When the reaction Si-O + HCl → Si-Cl + H-O of one molecule with one Si-O bond in FSG dielectric (SiOF) with [F] = 7 at.% (Si36F8O68) (at one 1.63 Å bond picked for a low transition state, with the attacked Si bonded to 4 O, and the leaving O to 2 Si at an angle of 132° to the bond) is calculated with r²SCAN+rVV10 (remark: barely checked against measurements; the glass is a bond-switching model; probably about 0.2 eV too low, to judge by coupled cluster on molecules; the highest of 2 saddles), the transition-state energy (relative to the free gas and the empty glass) is 0.82 eV and the activation barrier (from the molecule's lowest state beside the bond) is 1.30 eV.
We ran DD-r²SCAN on interstitial B in zinc blende SiGe (an ordered alloy, net spin 0 μB at charge +1 and 1 μB at charge 0, in a metastable form at charge 0) (remark: one charge is never the lowest (negative U); such values missed their lab check) and found that its vertical photoionization energy (electron release from charge 0) is 0.98 eV and its vertical emission energy if radiative (hole capture at charge 0) is 0.11 eV.
We ran transition-state theory on rev-vdW-DF2//r²SCAN+rVV10 (no better than guessing on published processes) on the initial uptake of tetrakis(ethylmethylamido)hafnium after the inhibitor bis(dimethylamino)dimethylsilane (100 Pa; a layer with a one-molecule gap in each cell wherever it stays) on bare Cu(111) surface relative to amorphous SiO2 with 4.1 OH nm⁻² (precursor at 10 Pa) (remark: this method missed its lab check on sticking probabilities; first steps on ideal surfaces, not a film's selectivity; one patch of a glass that a learned potential made; the slab has a lower form; this approach missed its lab check on selectivity; uptake on Cu(111) may be too high; uptake on SiO2 may be too high) and found that its log10 of the uptake rate on Cu(111) over that on SiO2 (150 °C) is 2.4 and its log10 of the uptake rate on Cu(111) over that on SiO2 (250 °C) is 2.9.
We ran DFT (r2SCAN) on a complex of a Si atom occupying a Ga lattice site and a Li atom occupying a Zn lattice site in indium gallium zinc oxide (P2/m, no. 10) (Ga and Zn ordered in rows, charge 0, C1 symmetry, local vibrational mode: the 2nd highest of 4) (remark: its lab check passed, but had no case like this) and found that its harmonic wavenumber is 873 cm-1, its harmonic wavenumber (³⁰Si in place of ²⁸Si at the defect's Si) is 862 cm-1 and its harmonic wavenumber (¹⁸O in place of ¹⁶O at an O 1.64 Å from the defect's Si) is 856 cm-1.
When zinc atom replacing aluminum at the Σ3 [1-10](112) symmetric tilt grain boundary in RuAl of CsCl type (substituting on the most compressed Al site, one solute atom per 0.87 nm²) is calculated with DFT (r2SCAN) (remark: not checked against measurements; the host has moments that may be an artifact), the segregation energy from a substitutional site in bulk RuAl (negative if bound) is -0.10 eV.
We ran r²SCAN with a full core hole on an O atom (of a hydroxyl; neighbours Ga at 1.91 Å (which has 4 O), Ga at 1.95 Å (4 O); H at 0.993 Å; 0.99 Å from the defect) at interstitial H (charge +1; as a hydroxyl; nearest metals Ga at 2.4 Å, Ga at 2.5 Å, Ga at 2.5 Å, Ga at 2.7 Å and In at 3.2 Å) in amorphous phase of In-Ga-Zn-O with 1:3:2 cation stoichiometry (1 eV broadening, energy scale calibrated to ZnO's measured peak) (remark: not checked against measurements; a learned potential made the glass) and found that its peak cross-section of the O K-edge absorption (1st of 2 peaks) is 0.95 Mb and its peak cross-section of the O K-edge absorption (2nd of 2 peaks) is 1.73 Mb.
We ran r²SCAN+rVV10 on Ga-doped tetragonal (P42/nmc) Hf0.5Zr0.5O2 with Ga on 18.8% of cation sites and compensating vacancies on 4.69% of O sites (stress-free, one quasi-random Hf13Zr13Ga6O61 cell) (remark: the tetragonal cell is distorted, and is tetragonal only on average) and found that its mean Bader charge of Ga is 2.00 e, its mean Bader charge of Hf is 2.73 e, its mean Bader charge of Zr is 2.68 e and its mean Bader charge of O is -1.35 e.
We ran CCSD(T)//ωB97X-D3(BJ) on the gas-phase ligand exchange WO2Cl2 + Al(CH3)3 → WO2(CH3)Cl + Al(CH3)2Cl (remark: not checked against measurements) and found that its reaction enthalpy at 298 K is -56.3 kJ/mol.
When a complex of a Hf-site vacancy and a Si atom occupying a Hf lattice site in monoclinic hafnium(IV) oxide (P2_1/c, no. 14) (charge -3, spin 1/2, about C1 symmetry, nucleus: O with 3 Hf at 2.05 to 2.15 Å, 2.56 Å from the atom with the most spin) is calculated with PBEsol on HSE06 geometries, the isotropic ¹⁷O hyperfine coupling a is -10.7 MHz, the axial ¹⁷O hyperfine coupling b (A∥ = a + 2b) is -19.5 MHz, the quadrupole coupling eQVzz/h of ¹⁷O is -1.65 MHz and the net spin on the atom (in its Voronoi cell) is 0.123 electrons.
When a single Ru adatom at a B step (with a triangular microfacet), with Al in every third site of its edge, of Ru(0001) is calculated with transition-state theory on r²SCAN+rVV10 with PBEsol's prefactor (remark: this method missed its lab check on barriers; the program warned about an electronic state; functionals disagree on its spin; the slab's magnetism may be an artefact; the added element's arrangement is assumed), the rate per path of descending the step by a hop (25 °C) is 2.1 s⁻¹, the rate per path of descending the step by a hop (100 °C) is 570 s⁻¹, the rate per path of descending the step by a hop (250 °C) is 330000 s⁻¹ and the rate per path of descending the step by a hop (400 °C) is 1.1e+07 s⁻¹.
We ran transition-state theory on HSE06-D3(BJ)//r²SCAN+rVV10 on the reaction H* + H* → H2(g) (recombinative desorption) at neighbouring atoms of two dimers in one row (Si-H and Si-H) on otherwise clean Si(001)-2×1, with one P atom in the nearest like top site that isn't bonded to the site (2.36 nm² cell) (remark: r2SCAN+rVV10 missed its lab check on barriers; a bare dimer is flat rather than buckled in some state) and found that its log10 of the rate constant of crossing the barrier in s⁻¹ (400 °C) is -2.6, its log10 of the rate constant of crossing the barrier in s⁻¹ (600 °C) is 1.2, its log10 of the rate constant of crossing the barrier in s⁻¹ (800 °C) is 3.6 and its log10 of the rate constant of crossing the barrier in s⁻¹ (1000 °C) is 5.3.
We ran ωB97M-V//ωB97X-D3(BJ) on gaseous Mo(cod)⁻ (anion of: (1,5-cyclooctadiene)molybdenum) (remark: a ground state's spin is unsure; spin-contaminated) and found that its ground-state spin multiplicity is 2.
When inward H diffusion at W(110) (1.8 H atoms/nm², from its most stable site on the surface to that up to 2.15 Å deep, no tunneling) is calculated with rev-vdW-DF2 + harmonic transition-state theory, the log10 of the rate constant in s⁻¹ (200 °C) is -6.4, the log10 of the rate constant in s⁻¹ (300 °C) is -3.0 and the log10 of the rate constant in s⁻¹ (400 °C) is -0.6.
We ran DFT (r2SCAN) on Al on Zr's site in ZrSiO4 (I41/amd) and found that its Bader charge of the Al atom (defect charge +1) is 2.62 e and its Bader charge of the Al atom (defect charge -1) is 2.62 e.
When O vacancy in a-Ga2O3 (mean over sites) is calculated with hybrid DFT (HSE06) (remark: a learned potential made the glass; probably too shallow; leaves out levels buried in the valence band, so may be too shallow), the filled Kohn-Sham defect level relative to the conduction band minimum (charge 0) is -2.47 eV.
When the gas-phase dissociative electron attachment e⁻ + Al(tBu)3 → Al(tBu)2⁻ + tBu is calculated with PBE0-D3(BJ)//ωB97X-D3(BJ) (remark: not checked against measurements), the thermochemical threshold energy at 0 K is 1.61 eV.
We ran ωB97M-V//ωB97X-D3(BJ) on the unimolecular decomposition of isolated BrCl⁺ to Br and Cl⁺ (remark: not checked against measurements) and found that its dissociation energy at 0 K is 4.36 eV.
When the gas-phase reaction [Lu(OiPr)3]2 → 2 Lu(OiPr)3 is calculated with ωB97M(2)//PBE0-D3(BJ) (remark: not checked against measurements), the dissociation enthalpy at 298 K is 319.4 kJ/mol.
We ran TASK on r²SCAN geometries on ZnO (P63mc) at a doping level of 2.6×10²¹ cm⁻³ (6.25% substitution of Zn by Sr) (periodic array of neutral dopants, at the undoped r2SCAN lattice, no spin-orbit coupling) (remark: the same calculation in HSE06 missed its lab check) and found that its computed change in the band gap on doping (between the host-like band edges) is 0.100 eV.
We ran DFT (r2SCAN) on Zn migration by the vacancy mechanism in fcc Ir (Fm-3m) (path: the lowest for long-range travel, on Ir's site, paired with a vacancy of Ir) (remark: the same calculation in PBEsol missed its lab check) and found that its migration volume (positive if pressure raises the barrier) is 2.3 Å³, its slope of the migration barrier with tensile biaxial strain in the (111) plane (minimum over orientations) is -143 meV/%, its slope of the migration barrier with tensile biaxial strain in the (111) plane (maximum over orientations) is -48 meV/%, its slope of the migration barrier with tensile strain under uniaxial stress along [100] (minimum over orientations) is -148 meV/% and its slope of the migration barrier with tensile strain under uniaxial stress along [100] (maximum over orientations) is 39 meV/%.
We ran transition-state theory on HSE06-D3(BJ)//r²SCAN+rVV10 on Mo(C6H6)2 adsorbed on amorphous SiO2 with 4.1 OH/nm² (1.45 nm² cell, gas at 10 Pa) (remark: not checked against measurements; a structure isn't fully relaxed; one patch of a glass that a learned potential made; the slab has a lower form) and found that its log10 of the equilibrium fractional coverage by the intact molecule, ignoring reactions (250 °C) is -3.0.
When interstitial Co in zinc-blende GaP (F-43m) is calculated with hybrid DFT (HSE06) (remark: a lower state may be missing; a charge may not be stable; this method missed its lab check), the lowest stable charge is -1 e.
When a free-standing 0.85 nm thick (110) film of IrAl (Pm-3m) (4 atomic layers, 300 K, current along [001]) is calculated with PBEsol + non-self-consistent spin-orbit coupling on rescaled r²SCAN geometries (remark: not checked against measurements), the ballistic conductance per width is 9.03 G₀/nm, the ballistic conductance per cross-sectional area is 0.827 ×10¹⁵ S/m², the ratio to the bulk's ballistic conductance per area is 2.54 and the ratio to the bulk's conductivity (at the same constant relaxation time) is 2.16.
We ran r²SCAN+rVV10 on a polar o-phase (Pca21) Hf0.5Zr0.5O2 (101) film with 8 layers of metal ions and vacuum on both sides (polar axis c, Hf and Zr in alternate planes, with 1 × (O replaced by 2 F) on each face per 37 Å² cell) (remark: not checked against measurements; includes the effect of the field from its faces' net charge; it may have no barrier to the lower form; only metastable) and found that its excess energy per surface area (mean of both faces, relative to the crystal and free HF and H2O at 0 K) is 0.756 J/m², its energy relative to the bulk monoclinic (P21/c) phase and free HF and H2O at 0 K is 255.8 meV per cation, its energy change from the bare film (per O replaced by 2 F, taking up HF and giving off H2O, negative if favorable) is -3.333 eV and its energy above the lowest structure found for this film is 30 meV per cation.
When the gas-phase reaction Al(C2H5)2(dmap) → Al(CH3N(CH2)CH2CH(CH3)O)(C2H5) + C2H6 (dmap: 1-dimethylamino-2-propoxide) is calculated with ωB97M-V//PBE0-D3(BJ) (remark: this method missed its lab check on main-group barriers), the activation enthalpy at 298 K (one step) is 230.3 kJ/mol.
We ran DFT (PBEsol) on C at the coincidence-lattice interface between Rh(111) and Si-terminated 3C-SiC(111) (one solute atom per 0.75 nm², matched at 4:3 surface cells, rotated by 30°, SiC strained by 0.7% and 0.7%) (remark: not checked against measurements; an idealized interface, with no sites tried inside the SiC) and found that its segregation energy from an interstitial site in bulk Rh (negative if bound) (most stable site) is -0.36 eV.
We ran RPBE ΔSCF on r²SCAN+rVV10 geometries on a surface Co atom (bonded to 7 Si, and to 2 C of the adsorbate; 0.2 Å below the adsorbate-free surface's top heavy atom) beside intact adsorbed hexafluoroacetylacetone (enol) on CoSi2(111) (bare, Si-Co-Si termination) (coverage 0.91 per nm²) (remark: its lab check passed, but had no case like this) and found that its core-level Co 2p3/2 binding-energy shift (relative to the substrate's own line) is 0.14 eV.
We ran hybrid DFT (HSE06) on interstitial Fe in tetragonal zirconium(IV) oxide (with the pure elements as reservoirs) (remark: a lower state may be missing; a hybrid suits this metal reservoir poorly; not checked against measurements) and found that its formation energy with Fermi level in mid gap is 1.33 eV, its most stable charge with Fermi level in mid gap is 2 e, its formation energy with Fermi level at valence band top (charge +5) is -10.49 eV, its formation energy with Fermi level at valence band top (charge +3) is -6.82 eV, its formation energy with Fermi level at valence band top (charge +2) is -4.40 eV and its formation energy with Fermi level at valence band top (charge +1) is -1.00 eV.
When isolated Zn atom on a suspended pristine 1T-HfS2 monolayer (where it lands) is calculated with r²SCAN+rVV10, the Bader charge of Zn is 0.12 e, the Hirshfeld moment of Zn is 0.00 μB, the net spin moment is 0 μB and the shortest Zn-S distance is 3.23 Å.
When the reaction F(g) → F(surface) on F/Al(100) with 18.9 F atoms nm⁻² adsorbed on the originally clean surface (1.27 nm² cell) is calculated with r²SCAN+rVV10 (remark: this method missed its lab check; a rebuilt layer, which a real surface needn't reach), the mean reaction energy (from zero up to this coverage) is -5.77 eV.
We ran RPBE + transition-state theory with r²SCAN vibrations on a Cu-site vacancy in CuAl (C2/m, no. 12) (cell with β = 125°) (remark: the same calculation in r2SCAN missed its lab check on diffusion in compounds) and found that its log10 of the defect's own diffusion coefficient in cm²/s at 300 °C (along b) is -11.4.
We ran r²SCAN-D4/SMD//B3LYP-D4 on the oxidation of the Si–H bond in the silicon cluster model Si(SiH3)2(OH)–H by aqueous H2O2 (3 further explicit waters, etchant at 1 mol/L, multistep oxidation) (remark: this method missed its lab check) and found that its Gibbs energy barrier at 25 °C (largest rise from the reactants or any minimum reached first) is 72.4 kJ/mol and its log10 of the Eyring rate per bond in s⁻¹ (25 °C, 1 mol/L of etchant) is 0.1.